DFT results

At the r²SCAN+D3(BJ)-ATM level, SnO2 in Ibam shows a formation energy from the elements of -1.5 eV/atom. In experiments on SnO2 (tetragonal, P42/mnm), the formation enthalpy is -580.7 kJ/mol (298 K).
At the vdW-DF3-opt2 level, Cd3ZnSeTe3 in Cm (remark: doubtful: it includes the strain energy of another functional's geometry) shows a formation energy from the elements of -0.4 eV/atom.